DFT results

- 2H-WSSe [P63mc], sheet, 2 layers: PBE+D3(BJ) (remark: doubtful) ionization potential 4.32 eV
- MgSnI5Br, free-standing 2D crystal: DFT-LDA (remark: doubtful) ionization potential 6.64 eV